Task: estimate the AM05 result for hexagonal Mo2Co3Ni in P-6m2.
Answer: density of states within about 0.2 eV of the Fermi energy 1.354 states/eV per atom, spin polarization ratio near the Fermi energy -25.73 % and largest on-site spin moment 1.182 μB

Task: estimate the HSEsol result for monoclinic ZrNb4 in C2/m.
Answer: density of states within about 0.2 eV of the Fermi energy 1.202 states/eV per atom

Task: estimate the LDA result for trigonal MgLaPt2P2 in P-3m1.
Answer: density of states within about 0.2 eV of the Fermi energy 0.279 states/eV per atom

Task: estimate the TPSS result for tetragonal BaPdRhGe2 in I-4m2 (cell parameters taken from BaCoRhGe2).
Answer: density of states within about 0.2 eV of the Fermi energy 0.639 states/eV per atom

Q: What does LDA give for Rh2PtCuAl4 in R-3m?
A: The density of states within about 0.2 eV of the Fermi energy is 0.269 states/eV per atom.

Task: estimate the PBEsol result for tetragonal CaHfPt2Sn in I-4m2 (cell parameters taken from CaTiPt2Sn).
Answer: density of states within about 0.2 eV of the Fermi energy 0.568 states/eV per atom

Task: estimate the SG4 result for HfMoC2 in P63/mmc.
Answer: density of states within about 0.2 eV of the Fermi energy 0.032 states/eV per atom

Task: estimate the r2SCAN result for orthorhombic TiTa3Si2 in Fmm2 ((001)-plane biaxial strain: +0.5%).
Answer: density of states within about 0.2 eV of the Fermi energy 0.570 states/eV per atom, ΔE vs. the undeformed cell 1.076 meV/atom and average in-plane stress (tensile positive) 2.106 GPa

Q: What does HSE06 give for orthorhombic AgInSb in Fmmm?
A: The density of states within about 0.2 eV of the Fermi energy is 0.352 states/eV per atom.

Task: estimate the r2SCAN result for tetragonal VMnGa in I4mm (cell parameters taken from VMnAl).
Answer: density of states within about 0.2 eV of the Fermi energy 0.965 states/eV per atom and mean Fermi speed 2.374 10⁵ m/s

Q: What does PBEsol give for hexagonal LaNiGa in P-6m2?
A: The density of states within about 0.2 eV of the Fermi energy is 0.820 states/eV per atom and the mean Fermi speed is 4.040 10⁵ m/s.

Task: estimate the LDA result for tetragonal Y4AgZn in P4/mmm.
Answer: density of states within about 0.2 eV of the Fermi energy 1.377 states/eV per atom

Task: estimate the BEEF-vdW result for Sn3Ge2 in Imm2.
Answer: density of states within about 0.2 eV of the Fermi energy 0.131 states/eV per atom

Task: estimate the LDA result for rhombohedral divanadium trisulfide in R-3c (at a pressure of 4 GPa).
Answer: density of states within about 0.2 eV of the Fermi energy 0.398 states/eV per atom

Task: estimate the HSE06 result for cubic Li2RhSb in F-43m.
Answer: density of states within about 0.2 eV of the Fermi energy 0.362 states/eV per atom and mean Fermi speed 8.697 10⁵ m/s

Task: estimate the r2SCAN result for monoclinic Ga3SeS in P2/m.
Answer: density of states within about 0.2 eV of the Fermi energy 0.246 states/eV per atom